We ran HSE12s on the (010) surface of SbAlTe3 (space group P21/m) (4.0 Å film) and found that its theoretical minimum vertical band gap is 2.267 eV. When a (110)-oriented InP surface (14.5 Å thick) is calculated with GW (G0W0@PBEsol), the theoretical minimum vertical band gap is 1.633 eV. Measurements on bulk InP (zincblende, F-43m) find a band gap of 1.42 eV (0 K). We ran GW (G0W0@r2SCAN) on the (100) surface of ZrSnS4 (space group P21) (6.2 Å film) and found that its theoretical minimum vertical band gap is 3.428 eV. We ran HSE06 on KMgSbCl6 (space group P312, #149) and found that its theoretical minimum vertical band gap is 4.379 eV.